First-principles data

When NbRhAu (space group I4mm) is calculated with WC (remark: doubtful: it includes the strain energy of another functional's geometry), the E_f is -0.33 eV atom⁻¹. When Ag2V3TiZr6 (space group Pmm2, #25) is calculated with PBEsol (remark: doubtful), the net magnetization is 0.03 μB/atom. We ran r²SCAN+D3(BJ) on Sn3In3Pd4 (space group P2/m, #10) (remark: doubtful: it includes the strain energy of another functional's geometry) and found that its energy relative to the P2/c ordering is -2.135 meV per atom. When Ag2BaSiSe2Te2 (space group Fmm2, #42) (+2% strain applied along the [001] axis) is calculated with PBEsol, the V/N is 28.2 Å3/atom. We ran LAK on SnCl2 (space group Fm-3m, #225) (remark: doubtful: it includes the strain energy of another functional's geometry) and found that its E_f is -1.18 eV atom⁻¹. When SnCl2 (Pnma) is measured, the formation enthalpy is -328 kJ/mol (298 K). When PtPd2W (space group I4/mmm, #139) is calculated with MACE-MPA-0 (machine-learned potential), the E_f is -0.11 eV atom⁻¹. We ran PBEsol on Sb2GaPAs2 (space group Imm2, #44) (keeping the In2GaPAs2 lattice) and found that its calculated E_g is 0.00 eV. When Ru4WV5 (space group P4/mmm, #123) is calculated with PBEsol, the V/N is 13.3 Å3/atom. We ran HSE12 on SnNbMo2S8 (space group Amm2, #38) (-2.4% strain applied along the [001] axis) and found that its calculated E_g is 0.00 eV. We ran OFR2 on Mn3Si (space group Pm-3n) (at 6 GPa) and found that its net magnetization is 0.51 μB/atom. We ran TPSSh on AuKCl4 (space group C2/c, #15) (keeping the RbAuCl4 lattice) and found that its calculated E_g is 2.87 eV. We ran r2SCAN on IrSb (space group Fm-3m, #225) and found that its electronic density of states near the Fermi level (within about 0.2 eV) is 0.524 states/eV per atom, its average v_F is 7.750 10⁵ m/s and its E − E(P63/mmc) is 404.1 meV per atom. We ran LDA on SnAsS3 (space group C2/m, #12) (remark: doubtful) and found that its hole effective mass (harmonic mean over directions) is 0.533 mₑ. We ran HSE06+D3(BJ) on Li2TeBr6 (space group R-3) and found that its calculated E_g is 3.29 eV. When LuY3La2O9 (space group P3m1, #156) is calculated with HSE06+BSE, the refractive index at 589 nm including excitonic effects is 2.078. When CuNi2Ir3 (space group P3m1, #156) is calculated with MACE-MPA-0 (machine-learned potential), the E_f is 0.07 eV atom⁻¹. We ran r²SCAN+rVV10 on C4H9PO4Te (space group Pc, #7) (remark: doubtful) and found that its electron band mass is 2.09 mₑ. When Ni3Al3Si (space group R-3m) is calculated with PET-OMat-S (machine-learned potential), the elastic stiffness coefficient c44 is 69.61 GPa, the Poisson's ratio ν_H in the Hill approximation is 0.275, the polycrystalline longitudinal sound velocity is 6.943 km s⁻¹, the polycrystalline transverse sound velocity is 3.867 km s⁻¹ and the Debye temperature (elastic) is 545.2 K. We ran MS-B86bl on SnScIO6 (space group P312, #149) and found that its E_f is -1.37 eV atom⁻¹. When Ag2Cu4MoTi (space group P-4m2, #115) is calculated with HSE06, the E_f is 0.40 eV atom⁻¹. When InScY2Na4Se8 (space group C2/m, #12) is calculated with PBEsol, the V/N is 24.1 Å3/atom. We ran PBEsol on NiMoNb2Ti2 (space group P4mm, #99) ((110) biaxial strain, ε_∥ = +3%, ε_⊥ = 0) and found that its electronic density of states near the Fermi level (within about 0.2 eV) is 1.092 states/eV per atom, its E_strain is 29.48 meV per atom and its half-trace of the in-plane stress tensor (compression negative) is 9.573 GPa. When InAu2PdCo (space group P3m1, #156) is calculated with r2SCAN, the E_f is -0.07 eV atom⁻¹. We ran PBEsol on NiCoCaGe2 (space group I-4m2, #119) ((001) biaxial strain, ε_∥ = -3%, ε_⊥ = 0) and found that its average nearest-neighbor distance ⟨d_NN⟩ is 2.438 Å, its min. Ca–1NN distance is 3.001 Å and its distance from Ca to its farthest first-shell neighbor is 3.177 Å. We ran LDA on GaFe3Mg2 (space group R-3m, #166) and found that its V/N is 13.3 Å3/atom. When Mn3Ge (space group Pm-3m, #221) (+3% strain applied along the [001] axis) is calculated with TM, the net magnetization is 1.34 μB/atom. As measured, unstrained Mn3Ge (D0_22, I4/mmm) has a saturation moment per atom of 0.23 μB (298 K, composition Mn3.4Ge). We ran LDA on VClBr3 (space group Pmn21, #31) (at a pressure of 2 GPa) and found that its net magnetization is 0.20 μB/atom. We ran r2SCAN on TlRhVLi (space group F-43m, #216) and found that its lowest q = 0 optical phonon frequency ν_opt (minus sign if imaginary) is 163.8 cm^-1. When B20 RuGe (+1.5% strain applied along the [001] axis) is calculated with r²SCAN+rVV10, the E_strain is 1.482 meV per atom and the applied uniaxial stress (σ > 0 for tension) is 2.187 GPa. We ran BLYP on Fe5Si (space group P-62m, #189) (-0.5% (0001) biaxial strain) (remark: doubtful) and found that its V/N is 12.0 Å3/atom. We ran HSE06 on ZrTiSi (space group P-62m) and found that its K_0 is 150 GPa. We ran r²SCAN+rVV10 on BaPbTa2O6 (space group P4/mmm) and found that its electronic density of states near the Fermi level (within about 0.2 eV) is 0.334 states/eV per atom.